{"compound": "transfer of one hydrogen atom from HCHO* to the surface, leaving HCO*, on Rh(111) initially covered with 1.9 EtCp groups/nm²", "system": "1.57 nm² cell", "method": "harmonic transition-state theory on RPBE//rev-vdW-DF2", "lg(k_fwd/s⁻¹) at 200 °C": 12.2, "lg(k_fwd/s⁻¹) at 300 °C": 12.3, "lg(k_fwd/s⁻¹) at 400 °C": 12.4, "lg(k_rev/s⁻¹) at 300 °C, site-normalised, unit coverages": 6.6}
{"compound": "conversion of adsorbed (CH3)2NNH2 to adsorbed CH3N(CH2)NH2 plus adsorbed hydrogen on Ru(0001) covered beforehand by 1.3 DMBD per nm²", "system": "1.59 nm² cell, dmbd: 2,3-dimethylbutadiene", "method": "harmonic transition-state theory on optB88-vdW//rev-vdW-DF2", "remark": "the same calculation in rev-vdW-DF2 missed its lab check on clean surfaces' barriers; may be too fast, as any rise to the separated fragments isn't counted", "lg(k_fwd/s⁻¹) at 200 °C": 6.5, "lg(k_fwd/s⁻¹) at 300 °C": 7.6, "lg(k_fwd/s⁻¹) at 400 °C": 8.3}